Calculated properties

Calculations on a Cl substitutional on O next to a N substitutional on O (Cl_O–N_O) in sapphire (aluminum(III) oxide) (charge +2, atom: Cl with 1 N at 1.80 Å and 3 Al at 2.14 to 2.30 Å, part of the defect) with HSE06 ΔSCF on r²SCAN geometries (remark: such values missed their lab check, which had only other elements) yield a Cl 2p core-level shift with respect to Cl_O in the +1 charge state of 2.07 eV.
Calculations on a Cl substitutional on C next to a F interstitial (Cl_C–F_i) in 4H-carborundum (P63mc) (4H polytype, charge 0, on the C site with 4 Si at 1.88 to 1.90 Å, atom: Cl with 3 Si at 2.06 to 2.47 Å and 1 F at 2.19 Å, part of the defect) with r²SCAN ΔSCF (remark: such values missed their lab check, which had only other elements) yield a Cl 2p core-level shift with respect to Cl_C in the +3 charge state of -2.21 eV, an initial-state contribution to the Cl 2p core-level shift relative to substitutional Cl on the C site in charge state +3 of -2.29 eV and a final-state contribution to the Cl 2p core-level shift relative to Cl on the C site in charge state +3 of 0.08 eV.